First-principles data

monoclinic MnSrGe2O6 (space group C2/c) was studied in r²SCAN+U, where its volume equals 13.1 Å³ per atom.